DFT results

cubic ScAlF6 (Fm-3m) by DFT (PBEsol) -> static dielectric constant κ 6.2
trigonal MgGeTeO6 (P312) by DFT (PBEsol) -> static dielectric constant κ 10.4
monoclinic KInSi2O6 (C2/c) by DFT (PBEsol) -> static dielectric constant κ 7.4
trigonal RaSr2Se3 (P-3m1), under biaxial strain of -1% in the (11-20) plane by r2SCAN meta-GGA -> static dielectric constant κ 11.0
monoclinic Rb2AuCuSe2 (C2/m), in the unit cell of Cs2AuCuSe2 by r2SCAN+D3(BJ)-ATM -> static dielectric constant κ 8.6
TeS (P1) by r2SCAN meta-GGA (remark: doubtful: it relaxed to a cell whose proportions differ from the given one's by over 8%) -> static dielectric constant κ 11.6
tetragonal MgCu2SiS4 (I-42m), under biaxial strain of +1.5% in the (001) plane by r2SCAN+D3(BJ) -> static dielectric constant κ 8.3
Cs2BaMg2S4 (C2/m) by r2SCAN meta-GGA -> static dielectric constant κ 8.4
CaGa2SiN4 (I-42m), at 12 GPa by r2SCAN meta-GGA -> static dielectric constant κ 11.1
orthorhombic RbHg2InSe4 (I222), in the unit cell of CsHg2InSe4 by DFT (PBEsol) -> static dielectric constant κ 9.6
Zn2SeTe (P3m1) by SG4 (remark: doubtful) -> static dielectric constant κ 11.0
tetragonal Al4P2AsSb (P-4m2) by DFT (PBEsol) (remark: doubtful) -> static dielectric constant κ 11.7
BaBiSbO6 (P312), on the lattice of BaBiAsO6 by r2SCAN+D3(BJ)-ATM -> static dielectric constant κ 9.6
monoclinic LuSbO4 (P2/c) by DFT (PBEsol) -> static dielectric constant κ 16.2
rhombohedral MgIn2PbCl6 (R3) by DFT (PBEsol) -> static dielectric constant κ 20.3
hexagonal NaBrF2 (P63/mmc), in the unit cell of NaClF2 by DFT (PBEsol) -> static dielectric constant κ 5.8
monoclinic YCuO2 (C2/m) by DFT (PBEsol) -> static dielectric constant κ 11.1
Na2PbHgCl6 (R3), -0.75% uniaxial strain along [1-100] by r2SCAN meta-GGA -> static dielectric constant κ 12.3
monoclinic Sr2P2O7 (distrontium diphosphate) (C2/m) by DFT (PBEsol) -> static dielectric constant κ 8.2 [lab value: Sr2P2O7 (α, Pnma): static permittivity = 7.1 (ceramic, microwave frequency)]
monoclinic BaSr2Zn3O6 (C2), external pressure of 4.5 GPa by DFT (PBEsol) -> static dielectric constant κ 13.1
orthorhombic LaBr2I (Cmcm) by DFT (PBEsol) -> static dielectric constant κ 9.7
trigonal Si3P4 (P31c) by DFT (PBEsol) (remark: doubtful) -> static dielectric constant κ 17.8
RbTlBa2Br6 (R3), on the lattice of KTlBa2Br6 by r2SCAN meta-GGA -> static dielectric constant κ 6.6
orthorhombic Rb2InGaH4 (Amm2) by r2SCAN meta-GGA (remark: doubtful) -> static dielectric constant κ 8.6